1. K4ThO4 [C2/m], (010) surface, 7.5 Å film: r2SCAN+D3(BJ) (remark: doubtful: it includes the strain energy of another functional's geometry) surface energy γ 0.72 J m-2
2. calcium ruthenium boride (CaRuB) [P4/nmm], (101) surface plane, film thickness 10.6 Å: PET-OMat-S (machine-learned potential) surface energy γ 1.09 J m-2
3. tantalum vanadium carbide (Ta3V2C5) [C2/m], (100) surface plane, film thickness 8.9 Å: DFT-HSE06 (remark: doubtful: it includes the strain energy of another functional's geometry) surface energy γ 3.34 J m-2
4. barium tin telluride (BaSn2Te3) [P-3m1], (10-10) surface plane, film thickness 15.9 Å: DFT-HSE06 (remark: doubtful: it includes the strain energy of another functional's geometry) surface energy γ 0.30 J m-2
5. Ga5PAs3Sb [Imm2], (010) surface plane, film thickness 6.1 Å: DFT-PBEsol surface energy γ 0.71 J m-2
6. Hf6Sb2As [P-62m], (10-10) surface plane, film thickness 19.4 Å: vdW-DF (remark: doubtful: it includes the strain energy of another functional's geometry) surface energy γ 1.20 J m-2
7. thallium mercury bromide (Tl2HgBr4) [C2/m], (001) surface plane, film thickness 7.4 Å: PET-MAD-S 1.6 (machine-learned potential) surface energy γ 0.08 J m-2
8. sodium erbium chloride (Na3ErCl6) [P21/c], (010) surface plane, film thickness 3.6 Å: DFT-PBEsol surface energy γ 0.38 J m-2
9. HgZnSeTe [Pmn21], (010) surface, 8.7 Å film: DFT-PBEsol surface energy γ 0.18 J m-2
10. lithium lutetium telluride (LiLuTe2) [R-3m], (11-20) surface plane, film thickness 14.7 Å: DFT (LDA) (remark: doubtful: it includes the strain energy of another functional's geometry) surface energy γ 0.73 J m-2
11. Fe2Hf3Si4 [C2/m], (010) surface, 3.9 Å film: HSEsol (remark: doubtful: it includes the strain energy of another functional's geometry) surface energy γ 1.83 J m-2
12. LiCaGaF6 [P312], (11-20) surface, 10.2 Å film: DFT-HSE06 surface energy γ 0.64 J m-2
13. MoPt2-type Pt2W, (010) surface plane, film thickness 9.9 Å: DFT-HSE06 (remark: doubtful: it includes the strain energy of another functional's geometry) surface energy γ 3.23 J m-2
14. RhPd3 intermetallic [I4/mmm], (100) surface plane, film thickness 3.9 Å: DFT-r2SCAN (remark: doubtful: it includes the strain energy of another functional's geometry) surface energy γ 1.88 J m-2
15. yttrium tantalum nitride (YTaN2) [Pnma], (010) surface plane, film thickness 6.4 Å: PET-MAD-S 1.6 (machine-learned potential) surface energy γ 2.10 J m-2
16. potassium rhodium telluride (KRhTe2) [P-3m1], (10-10) surface plane, film thickness 10.6 Å: PET-OMAD-S (machine-learned potential) surface energy γ 0.45 J m-2
17. Y3Au2Zn [P4/mmm], (110) surface, 10.1 Å film: DFT-HSE06 (remark: doubtful: it includes the strain energy of another functional's geometry) surface energy γ 1.06 J m-2
18. Hf2RuRh [Fm-3m], (110) surface, 6.8 Å film: BEEF-vdW (remark: doubtful: it includes the strain energy of another functional's geometry) surface energy γ 1.91 J m-2
19. CoAuCu4Sn6 intermetallic [P-3m1], (10-10) surface plane, film thickness 10.6 Å: HISS (remark: doubtful: it includes the strain energy of another functional's geometry) surface energy γ 0.98 J m-2
20. AgCu5 [Amm2], (010) surface, 5.3 Å film: HISS (remark: doubtful: it includes the strain energy of another functional's geometry) surface energy γ 1.31 J m-2
21. BaPdSn3 intermetallic [I4mm], (100) surface plane, film thickness 9.8 Å: r2SCAN+SOC (remark: doubtful: it includes the strain energy of another functional's geometry) surface energy γ 0.63 J m-2
22. HfNbSn intermetallic [I4/mmm], (100) surface plane, film thickness 8.0 Å: r2SCAN-L (remark: doubtful: it includes the strain energy of another functional's geometry) surface energy γ 1.90 J m-2
23. Cd4MgSe2Te3 [R3m], (11-20) surface plane, film thickness 4.5 Å: DFT-r2SCAN surface energy γ 0.26 J m-2
24. Cd3Se2Te [Fdd2], (010) surface, 6.6 Å film: DFT-HSE06 surface energy γ 0.29 J m-2